Calculated properties

Q: What does hybrid DFT (HSE06) give for a neutral Si vacancy in tetragonal TaVSi2As2 [P4mm] (supercell size: 24 atoms)?
A: The density of states within about 0.4 eV of the Fermi level is 0.271 states/eV per atom.

Task: estimate the DFT (PBEsol) result for tetragonal Si7C3 [I-4m2].
Answer: density of states within about 0.4 eV of the Fermi level 0.215 states/eV per atom

Q: What does DFT (r2SCAN) give for a (11-20)-oriented surface of hexagonal CsSnSb [P6_3mc] (9.0 Å thick film)?
A: The surface energy is 0.3 J/m2.

Task: estimate the DFT (r2SCAN) result for tetragonal CuCo3Al2 [P4/mmm] (remark: doubtful).
Answer: elastic constant C11 112.1 GPa, elastic constant C12 173.8 GPa, elastic constant C13 150.2 GPa, elastic constant C33 177.3 GPa and elastic constant C44 150.8 GPa

Task: estimate the DFT (r2SCAN) result for substitutional Pb on the Mo site (next to 6 Mo and 2 Ta) in tetragonal TaMo8 [I4/mmm] (substitution level 1/24).
Answer: density of states within about 0.4 eV of the Fermi level 0.569 states/eV per atom

Task: estimate the hybrid DFT (HSE06) result for a (100)-oriented surface of monoclinic Pb4CdTe5 [C2/m] (7.7 Å thick film).
Answer: mean distance to the nearest neighbour 2.922 Å, distance between the film's outermost nuclei 7.097 Å and shortest distance between two atoms 2.824 Å

Q: What does SOGGA give for substitutional Zn on the Ga site in orthorhombic KGaSb4 [Pnma] (substitution level 1/8) (remark: doubtful: it includes the strain energy of another functional's geometry)?
A: The substitution energy is 0.7 eV.

Q: What does DFT (PBEsol) give for a (100)-oriented surface of tetragonal NpAu2Si2 [I4/mmm] (8.3 Å thick film)?
A: The magnetic moment is 0.8 μB/atom.

Task: estimate the DFT (PBEsol) result for a neutral Ca vacancy in CaRh2Ge2 [P4/nmm] (30-atom cell, from the pure elements).
Answer: formation energy 3.4 eV

Task: estimate the SCAN+rVV10 result for tetragonal BaAlSiF [P4/nmm].
Answer: calculated band gap 0.0 eV

Task: estimate the DFT-LDA result for W6Si3CN2 [P2] (remark: doubtful: it includes the strain energy of another functional's geometry).
Answer: formation energy -0.2 eV/atom

Task: estimate the hybrid DFT (HSE06) result for rhombohedral ordered GeSe0.5Te0.5 [R3m].
Answer: calculated smallest direct gap 0.942 eV

Q: What does DFT (PBEsol) give for monoclinic MgZn2Se2Te [Cm]?
A: The calculated band gap is 1.4 eV.

Task: estimate the DFT (PBEsol) result for AgBi2O3F [P21/m].
Answer: hole mass (harmonic mean over directions) 0.981 m_e, shear modulus (Hill average) 22.42 GPa, Young's modulus (Hill average) 59.18 GPa, Poisson's ratio (Hill average) 0.320 and longitudinal speed of sound in a polycrystal 3.117 km/s

Task: estimate the DFT (r2SCAN) result for a neutral O interstitial in tetragonal MnPd14Ag [P4/mmm] (supercell size: 32 atoms).
Answer: density of states within about 0.4 eV of the Fermi level 1.068 states/eV per atom, spin polarisation near the Fermi level -9.44 %, net spin moment of the cell 13.4 μB and largest spin moment on one atom 4.239 μB

Task: estimate the DFT (r2SCAN) result for a (11-20)-oriented surface of rhombohedral Pb3Sn2Se2Te3 [R3m] (8.8 Å thick film).
Answer: surface energy 0.2 J/m2

Q: What does DFT (r2SCAN) give for a (100)-oriented slab of Pd2Au2Bi (thickness ≈ 14 Å, indices referred to the ordered cell)?
A: The work function is 4.8 eV.

Q: What does r²SCAN+rVV10 give for monoclinic MgPb4Se5 [C2/m] (remark: doubtful: it includes the strain energy of another functional's geometry)?
A: The formation energy is -0.8 eV/atom.

Task: estimate the rev-vdW-DF2 result for monoclinic ordered CuCNTe0.5S0.5 [Pm].
Answer: calculated band gap 1.5 eV

Q: What does DFT (r2SCAN) give for monoclinic ordered ZnGeP1.5Sb0.5 [C2]?
A: The hole mass (harmonic mean over directions) is 0.183 m_e, the shear modulus (Hill average) is 47.48 GPa, the Young's modulus (Hill average) is 117.3 GPa, the Poisson's ratio (Hill average) is 0.235, the longitudinal speed of sound in a polycrystal is 5.418 km/s and the transverse speed of sound in a polycrystal is 3.188 km/s.

Q: What does DFT (PBEsol) give for Sr2BiF2 [I4/mmm]?
A: The bulk modulus is 46 GPa.

Q: What does DFT (PBEsol) give for cubic PtPd6Cu [Fm-3m]?
A: The density of states within about 0.4 eV of the Fermi level is 1.377 states/eV per atom.

Q: What does DFT (PBEsol) give for a neutral Si vacancy (next to 8 Ni and 1 Pt) in tetragonal PtNi3Si2 [P4mm] (24-atom supercell, referenced to the pure elements)?
A: The formation energy is 3.4 eV.

Q: What does DFT (r2SCAN) give for a (001)-oriented surface of LuVO3 perovskite (10.3 Å thick film)?
A: The mean distance to the nearest neighbour is 2.000 Å, the distance between the film's outermost nuclei is 9.336 Å and the shortest distance between two atoms is 1.869 Å.